BEEF-vdW on rescaled rev-vdW-DF2 geometries run on single Nb-for-Co substitution 3.0 Å under the mixed Co–Si termination of CoSi(100) (remark: the same calculation in rev-vdW-DF2 missed its lab check on pure metals; the clean slab may be magnetic) finished: Nb_Co defect formation energy (μ_Nb from solid Nb, μ_Co from ferromagnetic bulk Co) = 1.95 eV
RPBE on r2SCAN geometries run on Pd-site Nb in amorphous Pd80Si20, mean over sites (remark: not checked against measurements; a learned potential made the glass) finished: E_sub (vs. bulk Nb and bulk Pd) = 0.08 eV
BEEF-vdW on rescaled rev-vdW-DF2 geometries run on single Ag-for-Si substitution 2.6 Å under the mixed Si–Ti termination of Ti5Si3(0001) (remark: the same calculation in rev-vdW-DF2 missed its lab check on pure metals) finished: Ag-for-Si substitution energy vs. solid silver and silicon = 2.89 eV, impurity segregation energy, E(this site) − E(same site type 5.1 Å deep) = -0.18 eV
BEEF-vdW on rescaled rev-vdW-DF2 geometries run on Ru substituting for one Ti atom 4.5 Å beneath the Si-terminated (021) surface of C49-TiSi2, axes a < c < b (remark: the same calculation in rev-vdW-DF2 missed its lab check on pure metals; the real surface would probably be partly covered by its own adatoms) finished: Ru-for-Ti substitution energy vs. solid ruthenium and titanium = 1.65 eV
PBEsol on r2SCAN geometries run on Ti-site Pd in amorphous TiSi, mean over sites (remark: not checked against measurements; a learned potential made the glass) finished: E_sub (vs. bulk Pd and bulk Ti) = 0.45 eV
r2SCAN+rVV10 on rescaled rev-vdW-DF2 geometries run on single Mo-for-Co substitution 1.9 Å under the mixed Co–Si termination of CoSi2(110), Mo relaxes off the site (remark: the same calculation in rev-vdW-DF2 missed its lab check on pure metals; metastable, as the impurity lies lower away from the site) finished: Mo_Co defect formation energy (μ_Mo from solid Mo, μ_Co from ferromagnetic bulk Co) = 1.68 eV
RPBE on r2SCAN geometries run on Ru-site Au in amorphous Ru70Ta30, mean over sites (remark: not checked against measurements; a learned potential made the glass) finished: E_sub (vs. bulk Au and bulk Ru) = 0.79 eV
BEEF-vdW on rescaled rev-vdW-DF2 geometries run on single Sc-for-Ni substitution 3.3 Å under the mixed Ni–Si termination of NiSi(010), axes b < a < c (remark: the same calculation in rev-vdW-DF2 missed its lab check on pure metals; metastable, as a structure with a displaced host atom lies over 1 eV lower) finished: Sc_Ni defect formation energy (μ_Sc from solid Sc, μ_Ni from ferromagnetic bulk Ni) = 1.64 eV, impurity segregation energy, E(this site) − E(same site type 5.0 Å deep) = -0.20 eV
BEEF-vdW on rescaled rev-vdW-DF2 geometries run on Sc substituting for one Ru atom at a depth of 4.2 Å in Al/Ru-terminated RuAl(110) (remark: the same calculation in rev-vdW-DF2 missed its lab check on pure metals) finished: Sc-for-Ru substitution energy vs. solid scandium and ruthenium = 0.32 eV
r2SCAN+rVV10 on rescaled rev-vdW-DF2 geometries run on Zn substituting for one Al atom at a depth of 2.9 Å in Al-terminated NiAl(100) (remark: the same calculation in rev-vdW-DF2 missed its lab check on pure metals; the clean slab may be magnetic) finished: Zn-for-Al substitution energy vs. solid zinc and aluminum = 0.72 eV
rev-vdW-DF2 run on Ta_Si in ZrSi2(021) (Si-terminated, top-plane site), axes c < a < b (remark: this method missed its lab check on pure metals) finished: Ta-for-Si substitution energy vs. solid tantalum and silicon = 2.83 eV, impurity segregation energy, E(this site) − E(same site type 5.6 Å deep) = 0.88 eV
BEEF-vdW on rescaled rev-vdW-DF2 geometries run on Pd substituting for one Rh atom at a depth of 0.2 Å in Al/Rh-terminated RhAl(110) (remark: the same calculation in rev-vdW-DF2 missed its lab check on pure metals) finished: Pd-for-Rh substitution energy vs. solid palladium and rhodium = 0.02 eV, impurity segregation energy, E(this site) − E(same site type 4.3 Å deep) = -0.64 eV
BEEF-vdW on rescaled rev-vdW-DF2 geometries run on zirconium substituted for one titanium atom lying 4.2 Å beneath the aluminum-terminated (110) surface of gamma TiAl, indices of the four-atom cell (remark: the same calculation in rev-vdW-DF2 missed its lab check on pure metals) finished: Zr-for-Ti substitution energy vs. solid zirconium and titanium = 0.11 eV
r2SCAN+rVV10 on rescaled rev-vdW-DF2 geometries run on one indium atom replacing a host atom 5.2 Å beneath the (100) face of ferromagnetic nickel (remark: the same calculation in rev-vdW-DF2 missed its lab check on pure metals) finished: substitution energy of In for Ni (In referenced to gas-phase InH3 minus 3/2 H2, Ni to ferromagnetic bulk Ni) = -1.66 eV
BEEF-vdW on rescaled rev-vdW-DF2 geometries run on Ru(10-11) slab with a single Pd-for-Ru substitution at 2.3 Å depth (remark: the same calculation in rev-vdW-DF2 missed its lab check on pure metals) finished: Pd-for-Ru substitution energy vs. solid palladium and ruthenium = 0.89 eV, impurity segregation energy, E(this site) − E(same site type 4.4 Å deep) = 0.31 eV
RPBE on r2SCAN geometries run on Ni-site Be in amorphous Ni60Nb40, mean over sites (remark: not checked against measurements; a learned potential made the glass; only 2 sites gave a value) finished: E_sub (vs. bulk Be and bulk Ni) = 0.03 eV
rev-vdW-DF2 run on Ir substituting for one Si atom in the top layer of Si/Ti-terminated TiSi(210), axes b < c < a (remark: this method missed its lab check on pure metals) finished: Ir-for-Si substitution energy vs. solid iridium and silicon = 1.03 eV, impurity segregation energy, E(this site) − E(same site type 5.0 Å deep) = 0.27 eV
BEEF-vdW on rescaled rev-vdW-DF2 geometries run on P in place of one Ti atom 0.2 Å below the TiN(100) surface, P relaxes off the site (remark: the same calculation in rev-vdW-DF2 missed its lab check on pure metals) finished: E_form(P_Ti) with respect to PH3(g) − 3/2 H2(g) and solid Ti = 3.43 eV, impurity segregation energy, E(this site) − E(same site type 4.2 Å deep) = -2.19 eV
PBEsol on r2SCAN geometries run on Ni-site Si in amorphous Ni60Nb40, mean over sites (remark: not checked against measurements; a learned potential made the glass; only 2 sites gave a value) finished: E_sub (vs. bulk Si and bulk Ni) = -1.01 eV
BEEF-vdW on rescaled rev-vdW-DF2 geometries run on Zr substituted for one Ta atom 0.6 Å beneath the N-terminated (10-11) surface of ε-TaN (remark: the same calculation in rev-vdW-DF2 missed its lab check on pure metals) finished: Zr-for-Ta substitution energy vs. solid zirconium and tantalum = -1.49 eV, impurity segregation energy, E(this site) − E(same site type 3.7 Å deep) = -0.37 eV
r2SCAN+rVV10 on rescaled rev-vdW-DF2 geometries run on Cu in place of one Ti atom in the top plane of the Ti(0001) surface (remark: the same calculation in rev-vdW-DF2 missed its lab check on pure metals; magnetic, but relaxed without spin) finished: Cu-for-Ti substitution energy vs. solid copper and titanium = -0.38 eV, impurity segregation energy, E(this site) − E(same site type 4.5 Å deep) = -0.54 eV
RPBE on r2SCAN geometries run on Zr-site Pd in amorphous ZrB2, mean over sites (remark: not checked against measurements; a learned potential made the glass) finished: E_sub (vs. bulk Pd and bulk Zr) = 1.68 eV
RPBE on rescaled rev-vdW-DF2 geometries run on Rh in place of one Ir atom 2.3 Å below the Al/Ir-terminated IrAl(110) surface (remark: the same calculation in rev-vdW-DF2 missed its lab check on pure metals) finished: Rh-for-Ir substitution energy vs. solid rhodium and iridium = -0.31 eV, impurity segregation energy, E(this site) − E(same site type 4.4 Å deep) = -0.06 eV
r2SCAN meta-GGA run on Ta-site P in amorphous Ni50Ta50, mean over sites (remark: not checked against measurements; a learned potential made the glass; only 2 sites gave a value) finished: E_sub (vs. bulk P and bulk Ta) = -1.32 eV